Computed values

r²SCAN+rVV10 gives the reaction B-N + HBr → B-Br + H-N of one molecule with one B-N bond in a-SiBCN (8 at.% H, Si28B24N54C8H10 supercell) (cleaving one typical 1.43 Å bond, attacked B center with 2 N and 1 C ligands, leaving N linked to 2 B and 1 Si, angles to the bond at the leaving atom 107° and 120°) (remark: the glass is a bond-switching model; this glass's gap and easiest reactions may be those of defects) a zero-point energy correction to the pre-reaction complex energy (relative to the free gas and the empty glass) of 0.04 eV.
r²SCAN+rVV10 gives the reaction Si-O + HCl → Si-Cl + H-O of one molecule with one Si-O bond in densified amorphous SiO2 network (one scissile bond of 1.65 Å selected for a low-lying transition state, with 4 O around the target Si and 2 Si around the leaving O, whose other bond is at 116° to it) (remark: the glass is a bond-switching model) a zero-point energy correction to the pre-reaction complex energy (relative to the free gas and the empty glass) of 0.05 eV and a zero-point vibrational energy correction to the reaction energy (isolated molecule and bare glass as reactants) of 0.14 eV.